Relaxed structures from a DFT study of these cases:
- a 2-atom Bi cluster on bare GaN(10-10)
- a single Bi adatom on bare GaN(10-10)
- a 3-atom Bi cluster on bare GaN(10-10)
- a 4-atom Bi cluster on bare GaN(10-10)

They can include metastable forms and reference structures, such as a clean host or a free molecule. Learned potentials proposed many of the starting structures, and made any amorphous part.

A slab (Bi2Ga48N48), relaxed in rev-vdW-DF2 with the first 48 atoms held:
98
Lattice="10.8451 0 0 -4.9375 9.0948 0 0 0 27.6" pbc="T T F"
N 8.517 0.959 2
N 0.464 2.475 2
N 3.256 3.991 2
N 6.048 5.507 2
N -2.005 7.022 2
N 0.787 8.538 2
Ga 1.319 0.9 2.248
Ga 4.111 2.416 2.248
Ga 6.903 3.932 2.248
Ga -1.15 5.448 2.248
Ga 1.642 6.964 2.248
Ga 4.434 8.479 2.248
Ga 6.825 0.746 2.797
Ga -1.228 2.262 2.797
Ga 1.564 3.778 2.797
Ga 4.356 5.293 2.797
Ga -3.697 6.809 2.797
Ga -0.904 8.325 2.797
N 3.105 0.939 2.882
N 5.898 2.455 2.882
N -2.156 3.97 2.882
N 0.637 5.486 2.882
N 3.429 7.002 2.882
N -4.624 8.518 2.882
N 7.118 0.207 4.729
N -0.935 1.723 4.729
N 1.857 3.238 4.729
N 4.649 4.754 4.729
N -3.404 6.27 4.729
N -0.612 7.786 4.729
Ga -0.011 0.02 4.779
Ga 2.781 1.536 4.779
Ga 5.573 3.052 4.779
Ga -2.48 4.567 4.779
Ga 0.312 6.083 4.779
Ga 3.105 7.599 4.779
N 1.699 0.199 5.649
Ga 8.215 1.514 5.622
N 4.491 1.715 5.649
Ga 0.162 3.03 5.622
N 7.284 3.231 5.649
Ga 2.955 4.546 5.622
N -0.77 4.747 5.649
Ga 5.747 6.062 5.622
N 2.023 6.263 5.649
Ga -2.306 7.578 5.622
N 4.815 7.778 5.649
Ga 0.486 9.093 5.622
Ga 1.397 0.75 7.531
N 8.514 0.956 7.505
Ga 4.194 2.269 7.531
N 0.461 2.47 7.499
Ga 6.985 3.784 7.535
N 3.261 3.99 7.499
Ga -1.074 5.301 7.527
N 6.053 5.508 7.505
Ga 1.724 6.82 7.527
N -2.007 7.02 7.492
Ga 4.514 8.33 7.535
N 0.791 8.538 7.492
Ga 6.804 0.768 8.406
N 3.087 0.972 8.443
Ga 9.601 2.287 8.396
Ga 1.554 3.797 8.386
Ga 4.345 5.32 8.397
N 0.627 5.505 8.433
Ga -3.703 6.839 8.406
Ga -0.922 8.358 8.381
N 5.884 2.482 8.453
N -2.167 3.999 8.457
N 3.411 7.027 8.457
N -4.639 8.544 8.454
N -0.596 7.761 10.238
N 7.127 0.176 10.319
N -0.917 1.693 10.312
N 1.873 3.207 10.302
N 4.663 4.724 10.313
Ga 0.329 6.05 10.35
N -3.382 6.248 10.32
Ga 2.809 1.489 10.393
Ga 5.597 3.007 10.404
Ga -2.461 4.534 10.405
Ga 3.122 7.564 10.405
Ga -4.921 9.071 10.405
Ga 5.346 0.1 11.039
Ga 8.141 1.647 10.982
Ga 0.091 3.167 10.976
Ga 2.878 4.681 10.975
Ga 5.678 6.198 10.981
Ga -2.346 7.698 11.043
N 1.706 0.196 11.22
N 4.494 1.709 11.223
N 7.286 3.236 11.239
N -0.763 4.763 11.237
N 2.003 6.266 11.234
N 4.81 7.78 11.236
Bi -0.391 7.316 13.607
Bi -0.367 7.066 16.269

A slab (Bi3Ga48N48, net moment 1 μB), relaxed in r2SCAN+rVV10 with the first 48 atoms held:
99
Lattice="10.8451 0 0 -4.9375 9.0948 0 0 0 27.6" pbc="T T F"
N 8.517 0.959 2
N 0.464 2.475 2
N 3.256 3.991 2
N 6.048 5.507 2
N -2.005 7.022 2
N 0.787 8.538 2
Ga 1.319 0.9 2.248
Ga 4.111 2.416 2.248
Ga 6.903 3.932 2.248
Ga -1.15 5.448 2.248
Ga 1.642 6.964 2.248
Ga 4.434 8.479 2.248
Ga 6.825 0.746 2.797
Ga -1.228 2.262 2.797
Ga 1.564 3.778 2.797
Ga 4.356 5.293 2.797
Ga -3.697 6.809 2.797
Ga -0.904 8.325 2.797
N 3.105 0.939 2.882
N 5.898 2.455 2.882
N -2.156 3.97 2.882
N 0.637 5.486 2.882
N 3.429 7.002 2.882
N -4.624 8.518 2.882
N 7.118 0.207 4.729
N -0.935 1.723 4.729
N 1.857 3.238 4.729
N 4.649 4.754 4.729
N -3.404 6.27 4.729
N -0.612 7.786 4.729
Ga -0.011 0.02 4.779
Ga 2.781 1.536 4.779
Ga 5.573 3.052 4.779
Ga -2.48 4.567 4.779
Ga 0.312 6.083 4.779
Ga 3.105 7.599 4.779
N 1.699 0.199 5.649
Ga 8.215 1.514 5.622
N 4.491 1.715 5.649
Ga 0.162 3.03 5.622
N 7.284 3.231 5.649
Ga 2.955 4.546 5.622
N -0.77 4.747 5.649
Ga 5.747 6.062 5.622
N 2.023 6.263 5.649
Ga -2.306 7.578 5.622
N 4.815 7.778 5.649
Ga 0.486 9.093 5.622
Ga 1.4 0.77 7.486
N 8.51 0.955 7.479
Ga 4.191 2.276 7.513
N 0.465 2.48 7.484
Ga 6.973 3.79 7.507
N 3.268 4 7.504
Ga -1.072 5.309 7.508
N 6.043 5.501 7.464
Ga 1.714 6.825 7.504
N -2 7.023 7.467
Ga 4.502 8.34 7.484
N 0.778 8.543 7.5
Ga 6.806 0.794 8.376
N 3.082 0.953 8.409
Ga 9.583 2.297 8.354
N 5.873 2.493 8.422
Ga 1.55 3.82 8.355
N 8.674 3.994 8.384
Ga 4.384 5.32 8.41
N 0.623 5.522 8.413
Ga 7.143 6.811 8.357
N 3.43 7.02 8.39
Ga -0.938 8.327 8.394
N -4.631 8.532 8.355
Ga 0.008 0.001 10.17
N 7.125 0.182 10.246
N -0.916 1.697 10.215
N 7.435 6.246 10.156
Ga 3.082 7.556 10.243
Ga 2.825 1.517 10.285
N 1.88 3.217 10.267
Ga 8.361 4.53 10.302
N 4.707 4.774 10.33
N -0.642 7.756 10.299
Ga 5.607 3.027 10.375
Ga 0.324 6.062 10.351
Ga 5.34 0.128 10.886
Ga 0.076 3.172 10.874
Ga 2.906 4.695 10.898
N 1.689 0.175 11.098
Ga 8.19 1.581 11.101
N 7.316 3.198 11.126
N -0.783 4.745 11.116
N 2.034 6.272 11.141
N 4.811 7.806 11.076
N 4.48 1.709 11.155
Ga 5.821 6.128 11.241
Ga -2.366 7.507 11.177
Bi 4.386 8.61 13.106
Bi 1.322 0.492 13.283
Bi -3.499 6.563 13.622

A slab (Bi3Ga48N48, net moment 1 μB), relaxed in r2SCAN+rVV10 with the first 48 atoms held:
99
Lattice="10.8451 0 0 -4.9375 9.0948 0 0 0 27.6" pbc="T T F"
N 8.517 0.959 2
N 0.464 2.475 2
N 3.256 3.991 2
N 6.048 5.507 2
N -2.005 7.022 2
N 0.787 8.538 2
Ga 1.319 0.9 2.248
Ga 4.111 2.416 2.248
Ga 6.903 3.932 2.248
Ga -1.15 5.448 2.248
Ga 1.642 6.964 2.248
Ga 4.434 8.479 2.248
Ga 6.825 0.746 2.797
Ga -1.228 2.262 2.797
Ga 1.564 3.778 2.797
Ga 4.356 5.293 2.797
Ga -3.697 6.809 2.797
Ga -0.904 8.325 2.797
N 3.105 0.939 2.882
N 5.898 2.455 2.882
N -2.156 3.97 2.882
N 0.637 5.486 2.882
N 3.429 7.002 2.882
N -4.624 8.518 2.882
N 7.118 0.207 4.729
N -0.935 1.723 4.729
N 1.857 3.238 4.729
N 4.649 4.754 4.729
N -3.404 6.27 4.729
N -0.612 7.786 4.729
Ga -0.011 0.02 4.779
Ga 2.781 1.536 4.779
Ga 5.573 3.052 4.779
Ga -2.48 4.567 4.779
Ga 0.312 6.083 4.779
Ga 3.105 7.599 4.779
N 1.699 0.199 5.649
Ga 8.215 1.514 5.622
N 4.491 1.715 5.649
Ga 0.162 3.03 5.622
N 7.284 3.231 5.649
Ga 2.955 4.546 5.622
N -0.77 4.747 5.649
Ga 5.747 6.062 5.622
N 2.023 6.263 5.649
Ga -2.306 7.578 5.622
N 4.815 7.778 5.649
Ga 0.486 9.093 5.622
Ga 1.386 0.767 7.495
N 8.511 0.953 7.479
Ga 4.195 2.285 7.497
N 0.464 2.482 7.48
Ga 6.967 3.792 7.502
N 3.261 3.991 7.475
Ga -1.064 5.303 7.499
N 6.032 5.502 7.487
Ga 1.724 6.823 7.51
N -2.005 7.018 7.484
Ga 4.508 8.331 7.511
N 0.798 8.547 7.487
Ga 7.12 6.842 8.341
Ga -0.904 8.339 8.346
Ga 6.831 0.771 8.392
N 3.111 0.954 8.374
Ga 9.596 2.273 8.365
N 5.883 2.473 8.438
Ga 1.559 3.829 8.37
N 8.671 3.986 8.372
Ga 4.313 5.321 8.396
N 0.617 5.523 8.398
N 3.408 7.035 8.409
N -4.635 8.548 8.392
Ga 2.74 1.506 10.215
N 9.906 1.686 10.229
N 1.873 3.226 10.211
Ga -2.43 4.558 10.237
N -3.388 6.247 10.241
N 7.121 0.187 10.282
Ga 5.59 3.067 10.306
N 4.647 4.735 10.257
Ga 0.376 6.028 10.347
N -0.588 7.759 10.266
Ga 5.907 9.085 10.323
Ga 3.104 7.523 10.355
Ga 0.097 3.148 10.847
Ga 5.364 0.105 10.926
Ga 5.662 6.197 10.883
Ga -2.384 7.717 10.87
N 1.71 0.207 11.109
N 7.317 3.243 11.072
N -0.773 4.729 11.108
N 4.815 7.779 11.115
Ga 8.22 1.507 11.165
N 4.457 1.728 11.17
N 2.034 6.229 11.161
Ga 2.927 4.593 11.26
Bi 3.46 2.538 13.117
Bi 8.035 3.165 13.291
Bi 5.657 3.04 14.968

A slab (Bi3Ga48N48, net moment 1 μB), relaxed in r2SCAN+rVV10 with the first 48 atoms held:
99
Lattice="10.8451 0 0 -4.9375 9.0948 0 0 0 27.6" pbc="T T F"
N 8.517 0.959 2
N 0.464 2.475 2
N 3.256 3.991 2
N 6.048 5.507 2
N -2.005 7.022 2
N 0.787 8.538 2
Ga 1.319 0.9 2.248
Ga 4.111 2.416 2.248
Ga 6.903 3.932 2.248
Ga -1.15 5.448 2.248
Ga 1.642 6.964 2.248
Ga 4.434 8.479 2.248
Ga 6.825 0.746 2.797
Ga -1.228 2.262 2.797
Ga 1.564 3.778 2.797
Ga 4.356 5.293 2.797
Ga -3.697 6.809 2.797
Ga -0.904 8.325 2.797
N 3.105 0.939 2.882
N 5.898 2.455 2.882
N -2.156 3.97 2.882
N 0.637 5.486 2.882
N 3.429 7.002 2.882
N -4.624 8.518 2.882
N 7.118 0.207 4.729
N -0.935 1.723 4.729
N 1.857 3.238 4.729
N 4.649 4.754 4.729
N -3.404 6.27 4.729
N -0.612 7.786 4.729
Ga -0.011 0.02 4.779
Ga 2.781 1.536 4.779
Ga 5.573 3.052 4.779
Ga -2.48 4.567 4.779
Ga 0.312 6.083 4.779
Ga 3.105 7.599 4.779
N 1.699 0.199 5.649
Ga 8.215 1.514 5.622
N 4.491 1.715 5.649
Ga 0.162 3.03 5.622
N 7.284 3.231 5.649
Ga 2.955 4.546 5.622
N -0.77 4.747 5.649
Ga 5.747 6.062 5.622
N 2.023 6.263 5.649
Ga -2.306 7.578 5.622
N 4.815 7.778 5.649
Ga 0.486 9.093 5.622
Ga 1.4 0.763 7.507
N 8.514 0.954 7.466
Ga 4.184 2.272 7.513
N 0.471 2.475 7.464
Ga 6.969 3.793 7.485
N 3.242 3.985 7.503
Ga -1.07 5.315 7.483
N 6.044 5.508 7.483
Ga 1.719 6.828 7.504
N -1.998 7.026 7.478
Ga 4.509 8.338 7.507
N 0.788 8.547 7.499
Ga 6.84 0.775 8.39
N 3.086 0.98 8.424
Ga -1.226 2.267 8.355
N 5.898 2.482 8.408
Ga 1.528 3.769 8.408
N -2.163 3.983 8.354
Ga 4.329 5.329 8.353
N 0.621 5.495 8.39
Ga -3.707 6.858 8.354
N 3.406 7.032 8.413
Ga -0.936 8.367 8.378
N -4.636 8.545 8.386
N -0.908 1.714 10.156
Ga 8.37 4.543 10.167
Ga 0.361 6.082 10.241
N 7.451 6.239 10.212
N -0.594 7.768 10.244
Ga 0.027 0.001 10.303
N 7.159 0.214 10.295
Ga 5.564 3.004 10.282
N 1.81 3.201 10.327
N 4.654 4.722 10.264
Ga 3.117 7.576 10.35
Ga 2.783 1.492 10.375
Ga 5.361 0.138 10.884
Ga 2.857 4.668 10.895
Ga 5.676 6.212 10.871
N 1.711 0.153 11.133
N 7.309 3.224 11.093
N -0.792 4.768 11.074
N 2.007 6.258 11.141
Ga -2.346 7.632 11.112
N 4.824 7.788 11.117
Ga 8.305 1.529 11.159
N 4.503 1.721 11.155
Ga 0.069 3.009 11.237
Bi -1.246 5.573 13.098
Bi 7.244 3.697 13.276
Bi 9.74 1.984 13.624

A slab (Bi3Ga48N48, net moment 1 μB), relaxed in r2SCAN+rVV10 with the first 48 atoms held:
99
Lattice="10.8451 0 0 -4.9375 9.0948 0 0 0 27.6" pbc="T T F"
N 8.517 0.959 2
N 0.464 2.475 2
N 3.256 3.991 2
N 6.048 5.507 2
N -2.005 7.022 2
N 0.787 8.538 2
Ga 1.319 0.9 2.248
Ga 4.111 2.416 2.248
Ga 6.903 3.932 2.248
Ga -1.15 5.448 2.248
Ga 1.642 6.964 2.248
Ga 4.434 8.479 2.248
Ga 6.825 0.746 2.797
Ga -1.228 2.262 2.797
Ga 1.564 3.778 2.797
Ga 4.356 5.293 2.797
Ga -3.697 6.809 2.797
Ga -0.904 8.325 2.797
N 3.105 0.939 2.882
N 5.898 2.455 2.882
N -2.156 3.97 2.882
N 0.637 5.486 2.882
N 3.429 7.002 2.882
N -4.624 8.518 2.882
N 7.118 0.207 4.729
N -0.935 1.723 4.729
N 1.857 3.238 4.729
N 4.649 4.754 4.729
N -3.404 6.27 4.729
N -0.612 7.786 4.729
Ga -0.011 0.02 4.779
Ga 2.781 1.536 4.779
Ga 5.573 3.052 4.779
Ga -2.48 4.567 4.779
Ga 0.312 6.083 4.779
Ga 3.105 7.599 4.779
N 1.699 0.199 5.649
Ga 8.215 1.514 5.622
N 4.491 1.715 5.649
Ga 0.162 3.03 5.622
N 7.284 3.231 5.649
Ga 2.955 4.546 5.622
N -0.77 4.747 5.649
Ga 5.747 6.062 5.622
N 2.023 6.263 5.649
Ga -2.306 7.578 5.622
N 4.815 7.778 5.649
Ga 0.486 9.093 5.622
Ga 1.396 0.763 7.51
N 8.519 0.955 7.47
Ga 4.188 2.271 7.506
N 0.456 2.475 7.485
Ga 6.977 3.796 7.491
N 3.259 3.99 7.484
Ga -1.071 5.304 7.506
N 6.048 5.507 7.476
Ga 1.716 6.824 7.509
N -2.006 7.02 7.484
Ga 4.511 8.338 7.504
N 0.791 8.544 7.484
Ga 6.836 0.772 8.379
N 3.094 0.967 8.409
Ga 9.59 2.266 8.38
N 5.9 2.48 8.394
Ga 1.545 3.805 8.352
N 8.666 3.982 8.395
Ga 4.342 5.334 8.356
N 0.619 5.511 8.409
Ga 7.122 6.844 8.356
N 3.412 7.031 8.398
Ga -0.917 8.356 8.353
N -4.64 8.548 8.398
N 7.144 0.213 10.241
N 9.892 1.705 10.242
N 4.668 4.723 10.231
N 7.454 6.237 10.231
Ga 2.799 1.502 10.346
Ga 5.571 2.998 10.26
N 1.87 3.212 10.258
Ga -2.433 4.541 10.261
Ga 0.331 6.05 10.345
Ga 3.121 7.582 10.321
N -0.597 7.761 10.26
Ga 5.901 9.09 10.321
Ga 5.37 0.138 10.882
Ga 0.077 3.152 10.882
Ga 2.884 4.691 10.876
Ga -2.389 7.716 10.876
Ga 5.689 6.168 10.994
N 1.689 0.195 11.131
N 4.504 1.718 11.136
N -0.779 4.737 11.136
N 2.029 6.268 11.133
N 4.819 7.766 11.129
N 7.281 3.236 11.176
Ga 8.217 1.512 11.27
Bi 6.735 4.234 13.094
Bi 8.818 0.408 13.66
Bi 7.664 2.544 15.217

A slab (Bi3Ga48N48, net moment 1 μB), relaxed in PBEsol with the first 48 atoms held:
99
Lattice="10.8451 0 0 -4.9375 9.0948 0 0 0 27.6" pbc="T T F"
N 8.517 0.959 2
N 0.464 2.475 2
N 3.256 3.991 2
N 6.048 5.507 2
N -2.005 7.022 2
N 0.787 8.538 2
Ga 1.319 0.9 2.248
Ga 4.111 2.416 2.248
Ga 6.903 3.932 2.248
Ga -1.15 5.448 2.248
Ga 1.642 6.964 2.248
Ga 4.434 8.479 2.248
Ga 6.825 0.746 2.797
Ga -1.228 2.262 2.797
Ga 1.564 3.778 2.797
Ga 4.356 5.293 2.797
Ga -3.697 6.809 2.797
Ga -0.904 8.325 2.797
N 3.105 0.939 2.882
N 5.898 2.455 2.882
N -2.156 3.97 2.882
N 0.637 5.486 2.882
N 3.429 7.002 2.882
N -4.624 8.518 2.882
N 7.118 0.207 4.729
N -0.935 1.723 4.729
N 1.857 3.238 4.729
N 4.649 4.754 4.729
N -3.404 6.27 4.729
N -0.612 7.786 4.729
Ga -0.011 0.02 4.779
Ga 2.781 1.536 4.779
Ga 5.573 3.052 4.779
Ga -2.48 4.567 4.779
Ga 0.312 6.083 4.779
Ga 3.105 7.599 4.779
N 1.699 0.199 5.649
Ga 8.215 1.514 5.622
N 4.491 1.715 5.649
Ga 0.162 3.03 5.622
N 7.284 3.231 5.649
Ga 2.955 4.546 5.622
N -0.77 4.747 5.649
Ga 5.747 6.062 5.622
N 2.023 6.263 5.649
Ga -2.306 7.578 5.622
N 4.815 7.778 5.649
Ga 0.486 9.093 5.622
Ga 1.399 0.765 7.51
N 8.514 0.955 7.47
Ga 4.184 2.272 7.517
N 0.471 2.476 7.468
Ga 6.968 3.794 7.488
N 3.242 3.986 7.506
Ga -1.07 5.316 7.487
N 6.043 5.509 7.487
Ga 1.719 6.828 7.508
N -1.999 7.027 7.482
Ga 4.509 8.338 7.511
N 0.788 8.548 7.503
Ga 6.841 0.775 8.399
N 3.084 0.981 8.433
Ga -1.227 2.267 8.363
N 5.897 2.483 8.416
Ga 1.528 3.77 8.417
N 8.681 3.984 8.362
Ga 4.329 5.329 8.363
N 0.62 5.497 8.398
Ga -3.708 6.858 8.362
N 3.406 7.034 8.423
Ga -0.936 8.368 8.385
N -4.636 8.547 8.395
N -0.908 1.717 10.168
Ga 8.369 4.544 10.178
N 7.451 6.242 10.222
Ga 0.025 0.003 10.315
N 7.161 0.217 10.308
Ga 5.561 3.005 10.292
N 1.809 3.201 10.338
N 4.652 4.724 10.276
Ga 0.361 6.085 10.251
N -0.595 7.771 10.254
Ga 2.784 1.494 10.385
Ga 3.115 7.578 10.36
Ga 5.358 0.146 10.888
Ga 2.852 4.675 10.899
Ga 5.673 6.216 10.881
N 1.71 0.154 11.148
N 7.305 3.226 11.107
N -0.792 4.771 11.086
Ga -2.345 7.63 11.13
N 4.82 7.794 11.141
Ga 8.306 1.533 11.178
N 4.499 1.728 11.178
N 2.004 6.265 11.165
Ga 0.068 3.014 11.25
Bi -1.245 5.572 13.108
Bi 7.244 3.706 13.287
Bi 9.737 2.008 13.64

A slab (Bi3Ga48N48, net moment 1 μB), relaxed in rev-vdW-DF2 with the first 48 atoms held:
99
Lattice="10.8451 0 0 -4.9375 9.0948 0 0 0 27.6" pbc="T T F"
N 8.517 0.959 2
N 0.464 2.475 2
N 3.256 3.991 2
N 6.048 5.507 2
N -2.005 7.022 2
N 0.787 8.538 2
Ga 1.319 0.9 2.248
Ga 4.111 2.416 2.248
Ga 6.903 3.932 2.248
Ga -1.15 5.448 2.248
Ga 1.642 6.964 2.248
Ga 4.434 8.479 2.248
Ga 6.825 0.746 2.797
Ga -1.228 2.262 2.797
Ga 1.564 3.778 2.797
Ga 4.356 5.293 2.797
Ga -3.697 6.809 2.797
Ga -0.904 8.325 2.797
N 3.105 0.939 2.882
N 5.898 2.455 2.882
N -2.156 3.97 2.882
N 0.637 5.486 2.882
N 3.429 7.002 2.882
N -4.624 8.518 2.882
N 7.118 0.207 4.729
N -0.935 1.723 4.729
N 1.857 3.238 4.729
N 4.649 4.754 4.729
N -3.404 6.27 4.729
N -0.612 7.786 4.729
Ga -0.011 0.02 4.779
Ga 2.781 1.536 4.779
Ga 5.573 3.052 4.779
Ga -2.48 4.567 4.779
Ga 0.312 6.083 4.779
Ga 3.105 7.599 4.779
N 1.699 0.199 5.649
Ga 8.215 1.514 5.622
N 4.491 1.715 5.649
Ga 0.162 3.03 5.622
N 7.284 3.231 5.649
Ga 2.955 4.546 5.622
N -0.77 4.747 5.649
Ga 5.747 6.062 5.622
N 2.023 6.263 5.649
Ga -2.306 7.578 5.622
N 4.815 7.778 5.649
Ga 0.486 9.093 5.622
Ga 1.401 0.761 7.528
N 8.514 0.956 7.485
Ga 4.186 2.269 7.535
N 0.469 2.477 7.484
Ga 6.97 3.79 7.508
N 3.241 3.986 7.521
Ga -1.068 5.312 7.505
N 6.043 5.509 7.501
Ga 1.721 6.825 7.526
N -1.999 7.027 7.496
Ga 4.51 8.335 7.529
N 0.787 8.548 7.516
Ga 6.841 0.77 8.43
Ga -1.225 2.263 8.4
N 8.681 3.985 8.402
Ga 4.332 5.324 8.396
N 0.621 5.496 8.437
Ga -3.704 6.851 8.397
Ga -0.933 8.362 8.418
N -4.635 8.545 8.43
N 3.085 0.98 8.471
N 5.897 2.482 8.455
Ga 1.531 3.765 8.45
N 3.407 7.033 8.461
N -0.91 1.718 10.218
Ga 8.374 4.538 10.233
N 7.158 0.214 10.35
Ga 5.566 3.002 10.346
N 4.652 4.724 10.322
Ga 0.36 6.077 10.304
N 7.452 6.242 10.271
N -0.598 7.769 10.3
Ga 0.025 0.001 10.361
Ga 2.787 1.491 10.439
N 1.811 3.2 10.384
Ga 3.115 7.573 10.412
Ga 5.361 0.135 10.974
Ga 2.856 4.667 10.987
Ga 5.678 6.21 10.964
N 1.706 0.157 11.218
N 7.308 3.225 11.184
N -0.791 4.766 11.166
N 2 6.267 11.243
Ga -2.342 7.624 11.214
N 4.819 7.798 11.215
Ga 8.307 1.52 11.25
N 4.501 1.729 11.257
Ga 0.076 3.001 11.33
Bi -1.234 5.583 13.204
Bi 7.227 3.704 13.383
Bi 9.739 1.954 13.723

A slab (Bi3Ga48N48, net moment 1 μB), relaxed in PBEsol with the first 48 atoms held:
99
Lattice="10.8451 0 0 -4.9375 9.0948 0 0 0 27.6" pbc="T T F"
N 8.517 0.959 2
N 0.464 2.475 2
N 3.256 3.991 2
N 6.048 5.507 2
N -2.005 7.022 2
N 0.787 8.538 2
Ga 1.319 0.9 2.248
Ga 4.111 2.416 2.248
Ga 6.903 3.932 2.248
Ga -1.15 5.448 2.248
Ga 1.642 6.964 2.248
Ga 4.434 8.479 2.248
Ga 6.825 0.746 2.797
Ga -1.228 2.262 2.797
Ga 1.564 3.778 2.797
Ga 4.356 5.293 2.797
Ga -3.697 6.809 2.797
Ga -0.904 8.325 2.797
N 3.105 0.939 2.882
N 5.898 2.455 2.882
N -2.156 3.97 2.882
N 0.637 5.486 2.882
N 3.429 7.002 2.882
N -4.624 8.518 2.882
N 7.118 0.207 4.729
N -0.935 1.723 4.729
N 1.857 3.238 4.729
N 4.649 4.754 4.729
N -3.404 6.27 4.729
N -0.612 7.786 4.729
Ga -0.011 0.02 4.779
Ga 2.781 1.536 4.779
Ga 5.573 3.052 4.779
Ga -2.48 4.567 4.779
Ga 0.312 6.083 4.779
Ga 3.105 7.599 4.779
N 1.699 0.199 5.649
Ga 8.215 1.514 5.622
N 4.491 1.715 5.649
Ga 0.162 3.03 5.622
N 7.284 3.231 5.649
Ga 2.955 4.546 5.622
N -0.77 4.747 5.649
Ga 5.747 6.062 5.622
N 2.023 6.263 5.649
Ga -2.306 7.578 5.622
N 4.815 7.778 5.649
Ga 0.486 9.093 5.622
Ga 1.395 0.761 7.514
N 8.519 0.956 7.473
Ga 4.187 2.271 7.51
N 0.456 2.474 7.487
Ga 6.977 3.796 7.495
N 3.259 3.991 7.487
Ga -1.07 5.305 7.51
N 6.048 5.508 7.48
Ga 1.717 6.824 7.514
N -2.006 7.02 7.487
Ga 4.511 8.338 7.508
N 0.792 8.544 7.487
Ga 6.836 0.771 8.387
N 3.093 0.967 8.418
Ga 9.59 2.267 8.387
N 5.899 2.481 8.403
Ga 1.545 3.804 8.36
N 8.667 3.984 8.403
Ga 4.342 5.335 8.364
N 0.62 5.512 8.418
Ga 7.122 6.844 8.364
N 3.414 7.034 8.412
Ga -0.916 8.355 8.36
N 6.202 8.548 8.412
N 4.669 4.726 10.242
N 7.453 6.238 10.242
N 7.145 0.213 10.25
N 9.891 1.703 10.25
Ga 5.57 2.999 10.271
N 1.87 3.211 10.267
Ga -2.434 4.542 10.272
Ga 3.122 7.581 10.336
N -0.596 7.76 10.268
Ga 5.902 9.091 10.336
Ga 2.8 1.502 10.354
Ga 0.331 6.049 10.354
Ga 5.367 0.142 10.886
Ga 0.073 3.155 10.886
Ga 2.881 4.696 10.879
Ga -2.392 7.721 10.879
Ga 5.689 6.169 11.015
N 1.689 0.202 11.156
N 4.503 1.724 11.156
N 7.282 3.234 11.188
N -0.782 4.742 11.156
N 2.026 6.272 11.156
N 4.817 7.773 11.165
Ga 8.217 1.512 11.282
Bi 6.744 4.222 13.104
Bi 8.822 0.401 13.663
Bi 7.673 2.527 15.206

A slab (Bi3Ga48N48, net moment 1 μB), relaxed in rev-vdW-DF2 with the first 48 atoms held:
99
Lattice="10.8451 0 0 -4.9375 9.0948 0 0 0 27.6" pbc="T T F"
N 8.517 0.959 2
N 0.464 2.475 2
N 3.256 3.991 2
N 6.048 5.507 2
N -2.005 7.022 2
N 0.787 8.538 2
Ga 1.319 0.9 2.248
Ga 4.111 2.416 2.248
Ga 6.903 3.932 2.248
Ga -1.15 5.448 2.248
Ga 1.642 6.964 2.248
Ga 4.434 8.479 2.248
Ga 6.825 0.746 2.797
Ga -1.228 2.262 2.797
Ga 1.564 3.778 2.797
Ga 4.356 5.293 2.797
Ga -3.697 6.809 2.797
Ga -0.904 8.325 2.797
N 3.105 0.939 2.882
N 5.898 2.455 2.882
N -2.156 3.97 2.882
N 0.637 5.486 2.882
N 3.429 7.002 2.882
N -4.624 8.518 2.882
N 7.118 0.207 4.729
N -0.935 1.723 4.729
N 1.857 3.238 4.729
N 4.649 4.754 4.729
N -3.404 6.27 4.729
N -0.612 7.786 4.729
Ga -0.011 0.02 4.779
Ga 2.781 1.536 4.779
Ga 5.573 3.052 4.779
Ga -2.48 4.567 4.779
Ga 0.312 6.083 4.779
Ga 3.105 7.599 4.779
N 1.699 0.199 5.649
Ga 8.215 1.514 5.622
N 4.491 1.715 5.649
Ga 0.162 3.03 5.622
N 7.284 3.231 5.649
Ga 2.955 4.546 5.622
N -0.77 4.747 5.649
Ga 5.747 6.062 5.622
N 2.023 6.263 5.649
Ga -2.306 7.578 5.622
N 4.815 7.778 5.649
Ga 0.486 9.093 5.622
Ga 1.398 0.759 7.533
N 8.518 0.957 7.488
Ga 4.189 2.267 7.529
N 0.456 2.475 7.502
Ga 6.979 3.791 7.514
N 3.258 3.991 7.501
Ga -1.068 5.301 7.529
N 6.047 5.508 7.494
Ga 1.718 6.821 7.533
N -2.006 7.021 7.501
Ga 4.513 8.335 7.526
N 0.791 8.545 7.502
Ga 6.838 0.766 8.422
Ga 9.593 2.262 8.422
N 5.899 2.481 8.441
Ga 1.547 3.8 8.394
N 8.667 3.984 8.442
Ga 4.344 5.329 8.397
Ga 7.125 6.839 8.397
N 3.413 7.033 8.447
Ga -0.914 8.351 8.394
N -4.642 8.548 8.447
N 3.093 0.967 8.458
N 0.619 5.512 8.458
N 7.146 0.214 10.299
N 9.889 1.703 10.299
Ga 5.576 2.995 10.324
N 1.87 3.212 10.314
Ga -2.433 4.535 10.325
N 4.67 4.724 10.286
N 7.454 6.236 10.286
N -0.597 7.761 10.314
Ga 2.802 1.499 10.412
Ga 0.332 6.046 10.411
Ga 3.123 7.578 10.384
Ga 5.903 9.088 10.384
Ga 5.372 0.134 10.973
Ga 0.077 3.147 10.973
Ga 2.887 4.687 10.967
Ga -2.388 7.711 10.967
Ga 5.691 6.163 11.086
N 1.687 0.202 11.234
N 4.503 1.728 11.235
N -0.786 4.744 11.235
N 2.027 6.274 11.234
N 4.816 7.775 11.231
N 7.282 3.234 11.267
Ga 8.222 1.502 11.362
Bi 6.74 4.229 13.205
Bi 8.841 0.367 13.752
Bi 7.682 2.511 15.322
